Computed values

PBEsol ΔSCF on r2SCAN+rVV10 geometries predicts that a surface Al atom (bonded to 3 O, and to S of the adsorbate; 0.5 Å above the adsorbate-free surface's top heavy atom) beside intact adsorbed COS on clean α-Al$_2$O$_3$(0001) (coverage 0.73 per nm²) (remark: its lab check passed, but had no case like this) has a XPS chemical shift of Al 2p3/2 from the substrate component of 0.56 eV.

HSE06 on r2SCAN geometries gives an O atom (bonded to 1 In, 1 Ga and 1 Zn; 3.73 Å from the defect) at an O vacancy (charge +2; the missing O was bonded to 2 In and 2 Zn; nearest metals Zn at 2.2 Å, In at 2.2 Å, Zn at 2.6 Å, In at 2.6 Å and Ga at 3.3 Å) in amorphous InGaZnO_x (In/Ga/Zn molar ratio 5/1/6) (remark: such values missed their lab check; a learned potential made the glass) a ¹⁷O quadrupole coupling C_Q (eQV_zz/h) of 3.31 MHz.

HSEsol predicts that Al on Si's site next to interstitial Li in α-quartz SiO2 [P3221] (in its lowest form at each charge) (remark: not checked against measurements) has a defect relaxation volume for q = 0 of 16.1 Å^3, a biaxial strain coefficient of the formation energy, (001) plane, tensile strain positive, charge state q = 0 of -73 meV/%, a strain derivative of the defect formation energy for uniaxial stress along [100] (tensile strain positive), charge state 0, minimum over defect orientations of -42 meV/% and a maximum ∂E$_{form}$/∂ε over orientations, uniaxial tension along [100] with lateral relaxation, charge state 0 of -12 meV/%.

ωB97M-V/SMD//B3LYP-D4 predicts that Ta-N scission by HCl at an oxidized Ta nitride surface (aqueous, cluster model TaO(OH)$_2$-NHTaO(OH)$_2$) (3 further explicit waters, etchant at 1 mol/L, its parts already together, a path on which the metal first binds the new group) (remark: this method missed its lab check; the change with temperature is unreliable; the metal has fewer neighbors than in many solids, so may react far more easily than its film; the metal may hold too few waters; ωB97M-V's barriers on metals are below measured ones; forms with a further bridge, which can be much lower, were left out) has an effective activation Gibbs energy at 80 °C (maximum rise above the lowest preceding minimum, reactants included) of 46.0 kJ/mol and a common logarithm of the transition-state theory (TST) rate per bond per second with 1 molar pre-associated etchant at 80 °C of 6.1.

B2GP-PLYP-D3(BJ)//ωB97X-D3(BJ) gives the gas-phase dissociative electron attachment e⁻ + Pt(CO)3(CNMe) → Pt(CO)3⁻ + CNMe (CNMe: methyl isocyanide) (remark: not checked against measurements) a thermodynamic threshold energy at 0 K of -0.33 eV.

DFT-PBEsol predicts that rutile-structured TiO$_2$ with 2 scandium substituted for titanium and 1 missing oxygen atom per 8 formula units (lowest arrangement found, (110) film clamped to the lattice of IrO2, space group Imm2) (remark: not checked against measurements; for one orientation of the dopants; the film keeps a shear from its dopants' order) has an ε$_{in}$-plane imposed through the basal lattice constant (tensile strain positive) of -3.75 % and an ε$_{in}$-plane imposed through lattice constant c (tensile strain positive) of 3.66 %.

DFT (r2SCAN) gives Sb at the Σ7 (321)/[$\bar{1}$11] symmetric tilt GB in bcc Mo (substituting on the most open Mo site, one solute atom per 0.93 nm²) (remark: this method missed its lab check) a solute binding energy relative to a substitutional site in bulk Mo, negative if bound of -0.97 eV.

hybrid DFT (HSE06) predicts that La on Hf's site next to W on Hf's site in monoclinic HfO2 [P21/c] (charge -2, spin 3/2, about C1 symmetry, nucleus: W with 6 O at 2.03 to 2.20 Å, part of the defect and with the most spin) (remark: transition-metal guests' couplings missed their lab check; the orbital term is left out, and may be large; the isotropic part lacks core polarization; in a test radical the isotropic part was over 25% off the all-electron value) has an anisotropic ¹⁸³W hyperfine coupling constant b (A∥ = a + 2b) of 1.94 MHz.

TASK predicts that nitrogen on the oxygen site near the interface of a-HfO$_2$ on a-InGaZn$_4$O$_7$ (6.5 Å into the amorphous InGaZn4O7 from interface 2, at a site bonded to 1 Ga + 1 In + 2 Zn) (remark: one site in one model; the glass itself may hold the carrier; includes a wider rearrangement of the stack; not converged with the cell's size; an unsure charge correction; the same calculation in HSE06 missed its lab check) has an ε(+5/-1) − E$_{VBM}$, a-InGaZn$_4$O$_7$ of 0.95 eV.

hybrid DFT (HSE06) predicts that a substitutional Au dopant (AuC) in diamond (C) (charge 0, spin 3/2, about Td symmetry, nucleus: Au with 4 C at 1.91 Å, part of the defect and with the most spin) has a Voronoi atomic spin population ρ of 0.638 electrons, a l = 0 projected spin population in the atom's PAW sphere of -0.020 electrons, a p-orbital spin population in the atom's PAW sphere of 0.453 electrons and a d-projected spin magnetization within the atom's PAW sphere of 0.355 electrons.

optB88-vdW//rev-vdW-DF2 predicts that the reaction Ti(CH3)Cl3* + Al* → Ti(CH3)Cl2* + AlCl* on Al-terminated Al3Ti(110) precovered with 17.1 Al per nm² (1.4 nm² cell) (remark: the same calculation in rev-vdW-DF2 missed its lab check on clean surfaces' barriers; the surface itself rearranges; the layer rearranges into a higher form than its reference, and a lower one may exist; the program warned about an electronic state; the barrier may be too low, as DFT didn't follow the whole path; DFT didn't follow the whole path) has an activation energy relative to the separately adsorbed reactants of 0.21 eV.

RPBE//rev-vdW-DF2 gives the reaction Si2Cl6* → 2 SiCl3* on Ni/Si-terminated NiSi(010) (axes b < a < c) (remark: not checked against measurements) a ΔE of reaction with adsorbates at infinite separation of -1.12 eV.

PW6B95-D3(BJ)//ωB97X-D3(BJ) predicts that the gas-phase oxidative addition of SiH$_4$ to Cu(acac) to form CuH(SiH$_3$)(acac) (acac: acetylacetonate) (remark: the same calculation in ωB97M-V missed its lab check on transition metals' reaction enthalpies; a species has a lower, rearranged form; a species is a high-lying triplet, not what would really form) has a reaction enthalpy ΔH$_r$ (298 K) of 189.9 kJ/mol.

ωB97M-V//ωB97X-D3(BJ) predicts that the gas-phase abstraction Ta(CH3)3Cl2 + CF3 → Ta(CH2)(CH3)2Cl2 + CHF3 has an Eckart tunneling correction factor for the highest transition state at 100 °C of 6.8, an Eckart tunneling correction factor for the highest transition state at 200 °C of 3.3, an Eckart tunneling correction factor for the highest transition state at 300 °C of 2.3 and an Eckart tunneling correction factor for the highest transition state at 400 °C of 1.8.

harmonic transition-state theory on optB88-vdW//rev-vdW-DF2 predicts that the bond-breaking step CH$_3$OH* → CH$_2$OH* + hydrogen adatom on iridium (111) with a preadsorbed CH$_2$CHCH$_2$ density of 2.9 nm⁻² (1.03 nm² cell) (remark: the same calculation in rev-vdW-DF2 missed its lab check on clean surfaces' barriers) has a log10 k$_f$(200 °C) in s⁻¹ of 2.7, a log10 k$_f$(300 °C) in s⁻¹ of 4.3, a log10 k$_f$(400 °C) in s⁻¹ of 5.4, a log10 k$_b$ (s⁻¹ per site, unit coverages) at 300 °C of 5.9 and a log10 of the reactive uptake coefficient at 300 °C, excluding site blocking by the layer of -6.6.

rev-vdW-DF2 gives subsurface interstitial O under the stepped Rh(211) surface (the most weakly bound atom of an adsorbed layer of 9.9 O atoms/nm² (7 per cell), with the others left on the surface, most stable site 2.15 to 4.3 Å deep) a lowest of the three vibrational frequencies of O (host atoms fixed) of 568 cm⁻¹, a vibrational wavenumber of O in the frozen host (intermediate mode of three) of 578 cm⁻¹ and an O vibrational frequency (highest of three modes, frozen lattice) of 592 cm⁻¹.

r2SCAN+rVV10 predicts that the reaction As-Se + HF → As-F + H-Se of one molecule with one As-Se bond in As$_2$Se$_3$ in non-crystalline form (at one 2.4 Å bond picked as typical, with the attacked As bonded to 3 Se, and the leaving Se to 2 As at an angle of 106° to the bond, before the molecule comes) (remark: a learned potential made the glass) has an atoms-in-molecules (AIM) charge on the As undergoing attack of 0.55 e and a partial charge (Bader) on the leaving Se of -0.37 e.

rev-vdW-DF2 predicts that bond scission in MoCl$_4$* giving MoCl$_3$* + Cl* on Si-terminated tetragonal MoSi$_2$(112) after adsorption of an additional 16.9 Si atoms nm⁻² (1.24 nm² cell) (remark: this method missed its lab check on clean surfaces' barriers; the surface itself rearranges; the layer rearranges into a lower form than its reference; the layer has a lower arrangement that the search missed; counts from the reactant's rearranged layer; the barrier may be too low, as DFT didn't follow the whole path) has an E$_a$ from the adsorbed reactant of 0.27 eV.

hybrid DFT (HSE06) gives a defect pair of a C-on-O substitution and a Hf-on-Zr substitution (CO–HfZr) in monoclinic ZrO$_2$ (charge -1, spin 1/2, on the O site with 4 Zr at a mean 2.21 Å, about C1 symmetry, nucleus: O with 4 Zr at 2.14 to 2.28 Å, 2.69 Å from the atom with the most spin) (remark: this charge is never the stable one) an a$_{iso}$(¹⁷O) of -5.83 MHz, a ¹⁷O anisotropic HFCC A$_{aniso}$ (A∥ = A$_{iso}$ + 2A_aniso) of -4.20 MHz, a ¹⁷O quadrupolar coupling constant C$_Q$ of -0.79 MHz, an EFG asymmetry (V$_{xx}$ − V$_{yy}$)/V$_{zz}$ of 0.58, a Voronoi atomic spin population ρ of 0.023 electrons and a l = 0 projected spin population in the atom's PAW sphere of 0.001 electrons.

r2SCAN+rVV10 predicts that the reaction LaCl3(NH3)* + NH3(g) → LaCl3(NH3)2* at a top La atom (originally bonded to 6 O) on bare hexagonal La2O3(0001) (1.20 nm² cell) (remark: not checked against measurements; a state may be metastable) has a reaction energy of the ligand's uptake of -0.47 eV.

HSE06//r2SCAN+rVV10 predicts that one boron atom adsorbed on a 1T-phase ZrS$_2$ monolayer (remark: the same calculation in r2SCAN+rVV10 missed its lab check on barriers; the program warned about an electronic state; may depend on the cell and k-mesh) has an adatom migration barrier for hopping in the most favourable direction of 0.467 eV.

DFT (r2SCAN) gives the Pd3Si-terminated Fe2P-type Pd2Si(0001) / 7.4 F atoms per nm² / Pd3Si2-terminated Fe2P-type Pd2Si(0001) junction (listed from the bottom up, close-packed rows parallel, the two leads twinned) (remark: an idealized interface; a lower structure may exist) a mean net atomic charge of interlayer F (Bader analysis) of -0.88 e, a d$_{min}$(F-Si) of 1.62 Å and a d$_{min}$(F-Pd) of 2.38 Å.

ωB97M-V/SMD//B3LYP-D4 predicts that Si–Sn oxidation by HO$_2$⁻(aq) in SiGeSn modeled as the SiF$_3$-SnH$_3$ cluster (3 further explicit waters, etchant at 1 mol/L, a third alternative to the lowest path found, multistep oxidation) (remark: this method missed its lab check; rough, as a constrained structure stands in for a saddle) has an effective activation Gibbs energy at 25 °C (maximum rise above the lowest preceding minimum, reactants included) of 42.1 kJ/mol.

LAK on r2SCAN geometries predicts that an O atom (neighbours Zn at 1.90 Å (which has 4 O), Zn at 1.96 Å (4 O), Zn at 2.01 Å (3 O), Zn at 2.06 Å (5 O); 3.57 Å from the defect) at an O vacancy holding one H (charge -1; as H on metal; the missing O was bonded to 1 Ga and 3 Zn; nearest metals Zn at 1.8 Å, Zn at 1.9 Å, Zn at 1.9 Å, Ga at 2.3 Å and Zn at 3.2 Å) in amorphous Ga-Zn oxide (Ga:Zn = 1:2) (remark: such values missed their lab check; a learned potential made the glass; metals trap two of the electrons, and in HSE06 such forms are almost never as stable as charge +1) has a ¹⁷O quadrupole coupling C_Q (eQV_zz/h) of -1.60 MHz and an electric-field-gradient (EFG) asymmetry η of 0.66.

PBEsol on rescaled r2SCAN geometries gives the N-P pair (interstitial N and P on Ru's site) in Ru [P6$_3$/mmc, #194] (96-site supercell, 2.48 Å apart, sharing no host neighbours, N beside 5 Ru) (remark: not checked against measurements; the interaction reaches far, so further shells and periodic images may matter) a binding energy (positive for attraction) of 0.250 eV.

TASK on r2SCAN geometries gives InP (F-43m) with Sb replacing 3.12% of the P atoms (6.1×10²⁰ cm⁻³) (periodic array of neutral dopants, at the undoped r2SCAN+rVV10 lattice, no spin-orbit coupling) (remark: not checked against measurements) a number of free carriers per dopant atom in the host bands of 0.00.

DFT (r2SCAN) predicts that a defect pair of a Ca-on-Ga substitution and a F interstitial defect (Ca$_\text{Ga}$–F$_\text{i}$) in wurtzite GaN [P6$_3$mc, #186] (charge -2, atom: Ca with 1 F at 2.08 Å and 4 N at 2.23 to 2.34 Å, part of the defect) has a ground-state partial charge on calcium from Bader analysis of 1.46 e.

r2SCAN-D4//ωB97X-D3(BJ) (ωB97X-V for some structures) predicts that the gas-phase ligand exchange Ru(acac)2(CO)2 + BH3 → RuH(acac)(CO)2 + BH2OC(CH3)(CHC(CH3)(O)) (acac: acetylacetonate) (remark: not checked against measurements) has a singlet TS enthalpy at 298 K with respect to the isolated reactants (step 1 of 2) of -21.9 kJ/mol.

r2SCAN with semicore states gives an O atom (bonded to 4 In at 2.15 to 2.28 Å) in amorphous In2O3 (defect-free, quenched sample 6) (remark: such values missed their lab check; a learned potential made the glass) a ¹⁷O quadrupole coupling C_Q (eQV_zz/h) of 2.21 MHz.

HSE06 on r2SCAN+rVV10 geometries predicts that vacancy-compensated Zn-doped Pca2₁ ZrO$_2$, Zn on 3.12% of cation sites and vacancies on 1.56% of O sites (clamped to the polar phase's (111) plane at +2% biaxial strain, in its own lowest orientation, one quasi-random Zr31ZnO63 cell) (remark: not checked against measurements) has a film energy relative to the polar orthorhombic phase (Pca2_1) film of 0.0 meV per formula unit.

LC-ωPBE-D3(BJ)/SMD//B3LYP-D4 predicts that the reaction between H3PO4 and AlCl2(SbH2)(H2O) in aqueous solution giving P(O)(OH)2(OAlCl2(H2O)) and SbH3 (undissociated species, c = 1 mol/L, pure H2O as implicit solvent only) (remark: checked against only a few measurements) has a Gibbs free energy change for the reaction at 25 °C of -109.7 kJ/mol.

hybrid DFT (HSE06) gives an O atom (bonded to 3 Al at 1.77 to 1.87 Å; 2.5 Å from the defect's centre; 2.7 Å into the amorphous Al2O3 from the interface) at an O vacancy (charge 0; 3.3 Å into the amorphous Al2O3 from the interface) in a stack of amorphous Al2O3 on amorphous In3GaZn2O8 (remark: one small model of the interface) a q$_{IAO}$(O) in the ground state of -0.89 e.